DFT results

crystal & system & theory & remark & X-ray absorption peak energy Ep (O K edge, 5th of 5 peaks) [eV] \\
\hline
amorphous oxide of In and Ga in the atomic ratio 2:1 & O atom (neighbours Ga at 1.84 Å (which has 5 O), In at 2.06 Å (7 O), In at 2.13 Å (6 O)), pristine structure from quench run 2, 1 eV line broadening, absolute energy scale set by the measured peak of ZnO & LAK with a full core hole on r²SCAN geometries & such values missed their lab check; a learned potential made the glass & 543.6 \\
amorphous In-Zn oxide (In:Zn = 1:5) & O atom (neighbours Zn at 1.96 Å (which has 4 O), Zn at 1.98 Å (4 O), Zn at 2.13 Å (4 O), In at 2.17 Å (5 O); 2.84 Å from the defect) at an O vacancy (charge 0; the missing O was bonded to 4 Zn; nearest metals Zn at 1.7 Å, Zn at 1.9 Å, Zn at 2.1 Å, Zn at 2.8 Å and Zn at 2.9 Å), 1 eV broadening, energy scale calibrated to ZnO's measured peak & LAK with a full core hole on r²SCAN geometries & such values missed their lab check; a learned potential made the glass; it may ionize in a larger cell & 547.2 \\